Calculated properties

Task: estimate the r2SCAN result for neutral V_P in Pd8Zn2P (No. 123) (44-atom simulation cell).
Answer: average DOS within approximately ±0.4 eV of the Fermi level 0.705 states/eV per atom

Task: estimate the vdW-DF2 result for Pt_Ir in Ti2CrIr (No. 123) (1/8 substitution) (remark: doubtful: the result may owe much to the strain of another method's geometry).
Answer: average DOS within approximately ±0.4 eV of the Fermi level 0.892 states/eV per atom, spin polarization near the Fermi level -9.88 %, net spin magnetic moment per cell 1.638 Bohr magnetons and highest spin moment of any atom 0.269 Bohr magnetons

Task: estimate the r²SCAN+SOC result for Mg2Pd5Au5 (No. 12).
Answer: average DOS within approximately ±0.4 eV of the Fermi level 0.358 states/eV per atom

Task: estimate the HSEsol result for Pt_Cu in CuIn5 (No. 140) (1/4 substitution).
Answer: average DOS within approximately ±0.4 eV of the Fermi level 0.289 states/eV per atom

Q: What does r²SCAN+SOC give for Zn_V (12-fold site) in V3B2 (No. 127) (1/18 substitution)?
A: The average DOS within approximately ±0.4 eV of the Fermi level is 0.389 states/eV per atom.

Task: estimate the PBEsol result for neutral F_i in Ge5Si2C (No. 6) (32-atom simulation cell).
Answer: average DOS within approximately ±0.4 eV of the Fermi level 0.151 states/eV per atom

Task: estimate the rev-vdW-DF2 result for neutral V_Sr (site 2 of 2) in Sr3Al2SnO9 (No. 164) (45-atom simulation cell).
Answer: average DOS within approximately ±0.4 eV of the Fermi level 0.691 states/eV per atom

Task: estimate the HISS result for neutral V_Au (next to 6 Au, 2 Ga and 4 Y) in Y3Au7Ga4 (No. 2) (28-atom simulation cell) (remark: doubtful: a label or description may not fit the structure that was computed).
Answer: average DOS within approximately ±0.4 eV of the Fermi level 0.359 states/eV per atom

Task: estimate the r2SCAN result for neutral V_Ni (next to 4 Si) in PtNi3Si5 (No. 156) (36-atom simulation cell).
Answer: average DOS within approximately ±0.4 eV of the Fermi level 0.265 states/eV per atom

Q: What does r²SCAN+SOC give for Hf_Sc (site 3 of 3) in Sc5Pt4Sn (No. 123) (1/20 substitution)?
A: The average DOS within approximately ±0.4 eV of the Fermi level is 0.605 states/eV per atom.

Task: estimate the OFR2 result for Ti2V2AlN3 (No. 194).
Answer: average DOS within approximately ±0.4 eV of the Fermi level 0.545 states/eV per atom

Q: What does r2SCAN give for TiCu2Al (No. 99)?
A: The average DOS within approximately ±0.4 eV of the Fermi level is 0.424 states/eV per atom.

Task: estimate the PBEsol result for Ru2CoNi2Al5 (No. 123).
Answer: average DOS within approximately ±0.4 eV of the Fermi level 0.495 states/eV per atom, spin polarization near the Fermi level 3.43 % and highest spin moment of any atom 0.450 Bohr magnetons

Q: What does LDA give for Sn_Al in Ti5ZnAl2 (No. 12) (1/8 substitution)?
A: The average DOS within approximately ±0.4 eV of the Fermi level is 1.023 states/eV per atom.

Q: What does r2SCAN give for neutral Co_Fe in Mg2FeCo3 (No. 166) (24-atom simulation cell)?
A: The average DOS within approximately ±0.4 eV of the Fermi level is 0.636 states/eV per atom, the spin polarization near the Fermi level is -50.30 %, the net spin magnetic moment per cell is 28.29 Bohr magnetons and the highest spin moment of any atom is 2.851 Bohr magnetons.

Q: What does PBEsol give for Mg3PdAl3Ge2 (No. 189)?
A: The average DOS within approximately ±0.4 eV of the Fermi level is 0.236 states/eV per atom, the modulus of rigidity (Hill average) is 42.41 GPa, the polycrystalline Young's modulus (Hill) is 108.4 GPa, the C11 is 141.4 GPa, the C12 is 50.46 GPa and the C13 is 54.61 GPa.

Task: estimate the MS0 result for Ba_Sr in SrY2Al9 (No. 166) (1/4 substitution).
Answer: average DOS within approximately ±0.4 eV of the Fermi level 0.405 states/eV per atom

Task: estimate the SOGGA result for Ge_Sn in La3RhAl3Sn2 (No. 157) (1/6 substitution).
Answer: average DOS within approximately ±0.4 eV of the Fermi level 0.486 states/eV per atom

Task: estimate the HSE06+D3(BJ) result for Sn_Pt in sudovikovite (PtSe2) (1/9 substitution).
Answer: average DOS within approximately ±0.4 eV of the Fermi level 0.035 states/eV per atom

Task: estimate the HSE06+D3(BJ) result for N substituting for S (site 3 of 5) in NbW3S5Te3 (P3m1) (1 in 15) (remark: doubtful: the cell isn't fully relaxed).
Answer: average DOS within approximately ±0.4 eV of the Fermi level 0.316 states/eV per atom

Task: estimate the HSE06 result for neutral V_Co in YCoSb2 (No. 129) (32-atom simulation cell).
Answer: average DOS within approximately ±0.4 eV of the Fermi level 0.304 states/eV per atom, spin polarization near the Fermi level -19.19 %, net spin magnetic moment per cell 11.99 Bohr magnetons and highest spin moment of any atom 1.779 Bohr magnetons

Task: estimate the r²SCAN+D3(BJ) result for Li2IrBr6 (No. 162).
Answer: average DOS within approximately ±0.4 eV of the Fermi level 0.530 states/eV per atom, spin polarization near the Fermi level -35.80 %, modulus of rigidity (Hill average) 7.51 GPa, polycrystalline Young's modulus (Hill) 19.79 GPa, C11 42.66 GPa and C12 16.52 GPa

Q: What does N12 give for Hf2TiPt2Ni2As4 (No. 6)?
A: The average DOS within approximately ±0.4 eV of the Fermi level is 0.378 states/eV per atom.

Q: What does HSE06 give for Zr5ScNbRh5 (No. 1) (closely spaced dopants)?
A: The average DOS within approximately ±0.4 eV of the Fermi level is 0.490 states/eV per atom.

Q: What does MS-PBEl give for Mg2Pd5Ag5 (No. 12)?
A: The average DOS within approximately ±0.4 eV of the Fermi level is 0.350 states/eV per atom.

Task: estimate the HSE12 result for neutral V_Au (next to 3 Ag, 1 Au and 8 Pd) in Pd4Au2Ag (No. 1) (28-atom simulation cell).
Answer: average DOS within approximately ±0.4 eV of the Fermi level 0.558 states/eV per atom

Task: estimate the WC result for Zr_Nb in L12 NbRu3 (x_Zr = 25%).
Answer: average DOS within approximately ±0.4 eV of the Fermi level 1.133 states/eV per atom

Q: What does r2SCAN give for Li_Ni in RhCoNiAl (No. 119) (1/8 substitution) (remark: doubtful: the cell's symmetry or starting geometry may have kept it from a lower structure)?
A: The average DOS within approximately ±0.4 eV of the Fermi level is 0.527 states/eV per atom, the spin polarization near the Fermi level is -44.33 %, the net spin magnetic moment per cell is 17.96 Bohr magnetons and the highest spin moment of any atom is 1.636 Bohr magnetons.

Q: What does r2SCAN give for LuAgSn (No. 189)?
A: The average DOS within approximately ±0.4 eV of the Fermi level is 0.158 states/eV per atom.

Task: estimate the r²SCAN+SOC result for neutral V_Ta in Ta4Al5 (No. 139) (27-atom simulation cell).
Answer: average DOS within approximately ±0.4 eV of the Fermi level 0.434 states/eV per atom

Task: estimate the r2SCAN result for neutral V_Mo in Ti3WMo2B4 (No. 38) (30-atom simulation cell).
Answer: average DOS within approximately ±0.4 eV of the Fermi level 0.434 states/eV per atom

Q: What does r2SCAN give for B substituting for C (site 2 of 5) in TaNb9C5 (P3m1) (20% B)?
A: The average DOS within approximately ±0.4 eV of the Fermi level is 0.465 states/eV per atom.